Computed values

According to r2SCAN, silicon (Si) in Fd-3m, No. 227 (under uniaxial strain perpendicular to (100), in-plane lattice parameters fixed) (remark: not checked against measurements) has a theoretical strength σth without Poisson contraction (uniaxial strain, first Cauchy stress peak) of 30.0 GPa, an ε_eng at peak tensile stress of 30 % and a theoretical strength as a fraction of the constrained modulus of 0.178.

At the r2SCAN level, gallium(III) oxide (Ga2O3) in C2/m, No. 12 (β-Ga2O3 structure, b < c < a, β = 104°, uniaxial strain perpendicular to (001), in-plane lattice parameters fixed) (remark: not checked against measurements; in r2SCAN an instability sets in before the peak) shows a theoretical strength σth without Poisson contraction (uniaxial strain, first Cauchy stress peak) of 29.7 GPa, an ε_eng at peak tensile stress of 11.2 % and a theoretical strength as a fraction of the constrained modulus of 0.083.